Formula & Case & Method & Remark & net growth per cycle (GPC) of Al at 400 °C [atoms/nm²] & net growth per cycle (GPC) of Cu at 400 °C [atoms/nm²] \\
\hline
thermal ALD of CuAl2 on Al/Cu-terminated θ-CuAl2(101) from [Cu(Me-amd)]2, then AlH(CH3)2 & doses: 10 Pa for 2 s then 100 Pa for 10 s, with 5 s purges, Me-amd: N,N'-dimethylacetamidinate & a mean-field microkinetic model on rev-vdW-DF2 (worse than guessing on published processes) & this model missed its lab check; growth from the precursor alone may be false; the precursor already loosens a ligand as it lands; the model has no sink for the precursor's carbon, so any that stays limits growth; saturation is unsure, as dense layers rebuild the surface; unlimited, CVD-like growth from an endless supply of gas, off the film's composition, with solid C favoured; the amount may depend on the film's assumed reach; the co-reactant alone keeps depositing its own metal & 4e+06 & 35 \\